{"compound": "LiCd2GaTe4", "space_group": "I-4", "method": "MACE-MPA-0 (machine-learned potential)", "Voigt–Reuss–Hill shear modulus [GPa]": 12.55, "VRH Young's modulus [GPa]": 32.84, "single-crystal elastic constant C11 [GPa]": 38.66, "single-crystal elastic constant C12 [GPa]": 23.53, "single-crystal elastic constant C13 [GPa]": 23.50, "single-crystal elastic constant C33 [GPa]": 38.48}
{"compound": "Pd-Ag compound Pd7Ag", "space_group": "Fm-3m", "method": "PET-OMAD-S (machine-learned potential)", "Voigt–Reuss–Hill shear modulus [GPa]": 38.74, "VRH Young's modulus [GPa]": 108.7, "single-crystal elastic constant C11 [GPa]": 209.0, "single-crystal elastic constant C12 [GPa]": 174.8, "single-crystal elastic constant C44 [GPa]": 66.33, "ν_VRH": 0.403}
{"compound": "ordered In0.25Ga0.75Sb0.25As0.75", "space_group": "P1", "system": "on the lattice of InAl3SbAs3", "method": "PET-OMat-S (machine-learned potential)", "Voigt–Reuss–Hill shear modulus [GPa]": 30.91, "VRH Young's modulus [GPa]": 77.86, "ν_VRH": 0.260, "v_L (polycrystal) [km s⁻¹]": 4.259, "transverse wave speed c_T in a polycrystalline solid [km s⁻¹]": 2.427, "Debye temperature from elastic constants [K]": 269.3}
{"compound": "Cd6SSe2Te3", "space_group": "C2/m", "method": "PET-MAD-S 1.6 (machine-learned potential)", "Voigt–Reuss–Hill shear modulus [GPa]": 27.05, "VRH Young's modulus [GPa]": 70.31, "ν_VRH": 0.300, "v_L (polycrystal) [km s⁻¹]": 3.703, "transverse wave speed c_T in a polycrystalline solid [km s⁻¹]": 1.980, "Debye temperature from elastic constants [K]": 225.1}
{"compound": "Sr-Ag-Sn compound SrAg2Sn2", "space_group": "Pmmn", "method": "PET-OMat-S (machine-learned potential)", "Voigt–Reuss–Hill shear modulus [GPa]": 14.79, "VRH Young's modulus [GPa]": 40.28, "ν_VRH": 0.362, "v_L (polycrystal) [km s⁻¹]": 3.162, "transverse wave speed c_T in a polycrystalline solid [km s⁻¹]": 1.472, "Debye temperature from elastic constants [K]": 165.9}
{"compound": "Ba-Cu-Au-Bi compound Ba4CuAuBi2", "space_group": "P4/mmm", "method": "PET-OMat-S (machine-learned potential)", "Voigt–Reuss–Hill shear modulus [GPa]": 12.90, "VRH Young's modulus [GPa]": 33.34, "single-crystal elastic constant C11 [GPa]": 43.11, "single-crystal elastic constant C12 [GPa]": 22.61, "single-crystal elastic constant C13 [GPa]": 14.66, "single-crystal elastic constant C33 [GPa]": 50.79}
{"compound": "Sr2In2Se5", "space_group": "Ima2", "method": "SevenNet-0 (machine-learned potential)", "Voigt–Reuss–Hill shear modulus [GPa]": 11.99, "VRH Young's modulus [GPa]": 32.32, "ν_VRH": 0.348, "v_L (polycrystal) [km s⁻¹]": 3.275, "transverse wave speed c_T in a polycrystalline solid [km s⁻¹]": 1.580, "Debye temperature from elastic constants [K]": 168.8}
{"compound": "Hf4C2AsS", "space_group": "P-6m2", "method": "PET-OMat-S (machine-learned potential)", "Voigt–Reuss–Hill shear modulus [GPa]": 112.5, "VRH Young's modulus [GPa]": 276.0, "single-crystal elastic constant C11 [GPa]": 289.6, "single-crystal elastic constant C12 [GPa]": 87.82, "single-crystal elastic constant C13 [GPa]": 114.9, "single-crystal elastic constant C33 [GPa]": 303.5}
{"compound": "Hf-Ta-Fe compound HfTa2Fe3", "space_group": "P4/mmm", "system": "on the lattice of NbTa2Fe3", "method": "PET-OMat-S (machine-learned potential)", "Voigt–Reuss–Hill shear modulus [GPa]": 69.89, "VRH Young's modulus [GPa]": 188.2, "single-crystal elastic constant C11 [GPa]": 310.0, "single-crystal elastic constant C12 [GPa]": 152.7, "single-crystal elastic constant C13 [GPa]": 153.8, "single-crystal elastic constant C33 [GPa]": 296.0}
{"compound": "zirconium hafnium molybdenum nitride ZrHfMoN3", "space_group": "I4mm", "method": "MACE-MPA-0 (machine-learned potential)", "Voigt–Reuss–Hill shear modulus [GPa]": 108.2, "VRH Young's modulus [GPa]": 288.6, "single-crystal elastic constant C11 [GPa]": 453.3, "single-crystal elastic constant C12 [GPa]": 249.4, "single-crystal elastic constant C13 [GPa]": 190.5, "single-crystal elastic constant C33 [GPa]": 439.8}
{"compound": "strontium calcium gallium arsenide Sr2CaGa2As4", "space_group": "C2/m", "method": "PET-MAD-S 1.6 (machine-learned potential)", "Voigt–Reuss–Hill shear modulus [GPa]": 24.37, "VRH Young's modulus [GPa]": 61.92, "ν_VRH": 0.270, "v_L (polycrystal) [km s⁻¹]": 4.026, "transverse wave speed c_T in a polycrystalline solid [km s⁻¹]": 2.259, "Debye temperature from elastic constants [K]": 255.0}
{"compound": "Ba-Zn-Sn compound Ba2Zn7Sn", "space_group": "P-4m2", "method": "PET-OMat-S (machine-learned potential)", "Voigt–Reuss–Hill shear modulus [GPa]": 14.28, "VRH Young's modulus [GPa]": 38.22, "single-crystal elastic constant C11 [GPa]": 66.28, "single-crystal elastic constant C12 [GPa]": 13.63, "single-crystal elastic constant C13 [GPa]": 36.70, "single-crystal elastic constant C33 [GPa]": 49.07}
{"compound": "rubidium cadmium chloride RbCdCl3", "space_group": "Pm-3m", "system": "on the lattice of RbMnCl3", "method": "MACE-MPA-0 (machine-learned potential)", "Voigt–Reuss–Hill shear modulus [GPa]": 17.44, "VRH Young's modulus [GPa]": 46.92, "single-crystal elastic constant C11 [GPa]": 90.00, "single-crystal elastic constant C12 [GPa]": 30.89, "single-crystal elastic constant C44 [GPa]": 12.07, "ν_VRH": 0.345}
{"compound": "Rh5Al3", "space_group": "Cmmm", "method": "MACE-MPA-0 (machine-learned potential)", "Voigt–Reuss–Hill shear modulus [GPa]": 77.75, "VRH Young's modulus [GPa]": 208.1, "ν_VRH": 0.338, "v_L (polycrystal) [km s⁻¹]": 5.973, "transverse wave speed c_T in a polycrystalline solid [km s⁻¹]": 2.954, "Debye temperature from elastic constants [K]": 410.9}
{"compound": "gold tin antimonide AuSn2Sb3", "space_group": "Cm", "system": "Cm order", "method": "PET-OMat-S (machine-learned potential)", "Voigt–Reuss–Hill shear modulus [GPa]": 11.72, "VRH Young's modulus [GPa]": 32.06, "highest phonon frequency at q = 0 for the cell used in the calculation [cm^-1]": 169.4, "energy relative to the Cc ordering [meV per atom]": 7.063, "ν_VRH": 0.367, "v_L (polycrystal) [km s⁻¹]": 2.981}
{"compound": "Mn4FePd3", "space_group": "Pmmm", "method": "SevenNet-l3i5 (machine-learned potential)", "Voigt–Reuss–Hill shear modulus [GPa]": 37.95, "VRH Young's modulus [GPa]": 105.5, "ν_VRH": 0.390, "v_L (polycrystal) [km s⁻¹]": 4.955, "transverse wave speed c_T in a polycrystalline solid [km s⁻¹]": 2.104, "Debye temperature from elastic constants [K]": 291.1}
{"compound": "iron lead telluride Fe3PbTe2", "space_group": "P6_3/mmc", "system": "on the lattice of Fe3GeTe2", "method": "rVV10", "remark": "doubtful: a control may not isolate what it is meant to, or may not be quite as described", "Voigt–Reuss–Hill shear modulus [GPa]": 20.04, "VRH Young's modulus [GPa]": 55.32, "single-crystal elastic constant C44 [GPa]": 9.38}
{"compound": "Zr2Ti2Ru3N7", "space_group": "R3m", "method": "PET-OMat-S (machine-learned potential)", "Voigt–Reuss–Hill shear modulus [GPa]": 123.4, "VRH Young's modulus [GPa]": 320.2, "single-crystal elastic constant C11 [GPa]": 454.2, "single-crystal elastic constant C12 [GPa]": 182.6, "single-crystal elastic constant C13 [GPa]": 194.5, "single-crystal elastic constant C33 [GPa]": 339.4}
{"compound": "Cd2PtO4", "space_group": "Cmmm", "system": "on the lattice of Ca2PtO4", "method": "GGA-PBEsol", "Voigt–Reuss–Hill shear modulus [GPa]": 43.37, "VRH Young's modulus [GPa]": 115.0, "ν_VRH": 0.326, "v_L (polycrystal) [km s⁻¹]": 4.569, "transverse wave speed c_T in a polycrystalline solid [km s⁻¹]": 2.324}
{"compound": "Mn-Fe-Hg-Al compound Mn3FeHg2Al2", "space_group": "Fmmm", "system": "on the lattice of Mn3FeZn2Al2", "method": "MACE-MPA-0 (machine-learned potential)", "Voigt–Reuss–Hill shear modulus [GPa]": 88.24, "VRH Young's modulus [GPa]": 235.1, "ν_VRH": 0.332, "v_L (polycrystal) [km s⁻¹]": 5.747, "transverse wave speed c_T in a polycrystalline solid [km s⁻¹]": 2.881, "Debye temperature from elastic constants [K]": 407.1}
{"compound": "Ba2CdSeO6", "space_group": "Fm-3m", "method": "PET-OMat-S (machine-learned potential)", "Voigt–Reuss–Hill shear modulus [GPa]": 56.21, "VRH Young's modulus [GPa]": 144.2, "single-crystal elastic constant C11 [GPa]": 182.9, "single-crystal elastic constant C12 [GPa]": 74.40, "single-crystal elastic constant C44 [GPa]": 57.56, "ν_VRH": 0.283}
{"compound": "Mo-Co-Cu compound Mo3Co2Cu3", "space_group": "P-62m", "method": "MACE-MPA-0 (machine-learned potential)", "Voigt–Reuss–Hill shear modulus [GPa]": 50.23, "VRH Young's modulus [GPa]": 137.0, "single-crystal elastic constant C11 [GPa]": 222.4, "single-crystal elastic constant C12 [GPa]": 141.5, "single-crystal elastic constant C13 [GPa]": 131.2, "single-crystal elastic constant C33 [GPa]": 259.9}
{"compound": "ZrNb2SiC4", "space_group": "P3m1", "method": "MACE-MPA-0 (machine-learned potential)", "Voigt–Reuss–Hill shear modulus [GPa]": 39.95, "VRH Young's modulus [GPa]": 110.6, "single-crystal elastic constant C11 [GPa]": 216.5, "single-crystal elastic constant C12 [GPa]": 120.6, "single-crystal elastic constant C13 [GPa]": 138.8, "single-crystal elastic constant C33 [GPa]": 209.1}
{"compound": "ordered Mg0.25Zn0.75S0.25Te0.75", "space_group": "Amm2", "method": "PET-OMat-S (machine-learned potential)", "Voigt–Reuss–Hill shear modulus [GPa]": 17.90, "VRH Young's modulus [GPa]": 47.03, "ν_VRH": 0.314, "v_L (polycrystal) [km s⁻¹]": 3.765, "transverse wave speed c_T in a polycrystalline solid [km s⁻¹]": 1.962, "Debye temperature from elastic constants [K]": 214.3}
{"compound": "molybdenum selenide MoSe2", "space_group": "C2/m", "method": "DFT-LDA", "Voigt–Reuss–Hill shear modulus [GPa]": 33.73, "VRH Young's modulus [GPa]": 84.21, "ν_VRH": 0.248}
{"compound": "Ti-Cu-Cd compound TiCu4Cd", "space_group": "F-43m", "method": "MACE-MPA-0 (machine-learned potential)", "Voigt–Reuss–Hill shear modulus [GPa]": 50.87, "VRH Young's modulus [GPa]": 132.5, "single-crystal elastic constant C11 [GPa]": 163.6, "single-crystal elastic constant C12 [GPa]": 86.05, "single-crystal elastic constant C44 [GPa]": 60.98, "ν_VRH": 0.303}
{"compound": "ordered Hg0.25Zn0.75Se0.125S0.125Te0.75", "space_group": "Cm", "method": "Stillinger-Weber (force field)", "Voigt–Reuss–Hill shear modulus [GPa]": 20.78, "VRH Young's modulus [GPa]": 55.30, "ν_VRH": 0.331, "v_L (polycrystal) [km s⁻¹]": 3.634, "transverse wave speed c_T in a polycrystalline solid [km s⁻¹]": 1.829, "Debye temperature from elastic constants [K]": 201.3}
{"compound": "C4H20B4F2N2O6", "space_group": "P-1", "system": "at 3 GPa", "method": "MACE-MPA-0+D3(BJ) (machine-learned potential)", "Voigt–Reuss–Hill shear modulus [GPa]": 6.95, "VRH Young's modulus [GPa]": 18.68, "ν_VRH": 0.344}
{"compound": "Al-Sc-Pt-Ga compound AlScPt2Ga2", "space_group": "P-3m1", "method": "PET-MAD-S 1.6 (machine-learned potential)", "Voigt–Reuss–Hill shear modulus [GPa]": 25.15, "VRH Young's modulus [GPa]": 70.72, "single-crystal elastic constant C11 [GPa]": 219.4, "single-crystal elastic constant C12 [GPa]": 168.3, "single-crystal elastic constant C13 [GPa]": 71.75, "single-crystal elastic constant C33 [GPa]": 142.4}
{"compound": "Hf2GeAs3", "space_group": "P-4m2", "method": "PET-MAD-S 1.6 (machine-learned potential)", "Voigt–Reuss–Hill shear modulus [GPa]": 61.44, "VRH Young's modulus [GPa]": 153.5, "single-crystal elastic constant C11 [GPa]": 176.8, "single-crystal elastic constant C12 [GPa]": 72.38, "single-crystal elastic constant C13 [GPa]": 53.16, "single-crystal elastic constant C33 [GPa]": 205.6}
{"compound": "NaAgTlPO4", "space_group": "I-4", "method": "MACE-MPA-0 (machine-learned potential)", "Voigt–Reuss–Hill shear modulus [GPa]": 11.72, "VRH Young's modulus [GPa]": 32.78, "single-crystal elastic constant C11 [GPa]": 81.43, "single-crystal elastic constant C12 [GPa]": 46.49, "single-crystal elastic constant C13 [GPa]": 47.29, "single-crystal elastic constant C33 [GPa]": 53.86}
{"compound": "PoPBr", "space_group": "P3m1", "method": "rev-vdW-DF2", "Voigt–Reuss–Hill shear modulus [GPa]": 24.65, "VRH Young's modulus [GPa]": 63.09, "single-crystal elastic constant C11 [GPa]": 83.59, "single-crystal elastic constant C12 [GPa]": 22.26, "single-crystal elastic constant C13 [GPa]": 36.07, "single-crystal elastic constant C33 [GPa]": 74.18}